Calculated properties

We ran TPSS on PdSe2 (space group Pbca) (remark: doubtful: it includes the strain energy of another functional's geometry) and found that its energy relative to the pyrite phase is -0.120 meV/atom.
We ran vdW-DF-cx on PdTe2 (space group P63/mmc) (remark: doubtful: it includes the strain energy of another functional's geometry) and found that its energy relative to the pyrite phase is 156.5 meV/atom.
When PtAs2 (space group P-3m1) (started as C2/m) is calculated with DFT-LDA (remark: doubtful: it includes the strain energy of another functional's geometry), the energy relative to the pyrite phase is 343.8 meV/atom.
When MnS2 (space group Fd-3m) is calculated with PET-OMat-S (machine-learned potential) (remark: doubtful: it includes the strain energy of another functional's geometry), the energy relative to the pyrite phase is -61.40 meV/atom.